DFT results

Formula, Case, Theory, Remark, Hf-177 isotropic HFCC [MHz], ¹⁷⁷Hf anisotropic hyperfine parameter b (A∥ = a + 2b) [MHz]
monoclinic hafnium(IV) oxide, "complex formed by a Ti atom occupying a Hf lattice site and interstitial O, charge -1, spin 1/2, about C1 symmetry, nucleus: Hf with 8 O at 2.06 to 2.31 Å, 2.18 Å from the atom with the most spin", PBEsol on HSE06 geometries, this charge is never the stable one; the isotropic part lacks core polarization, -15.9, -0.53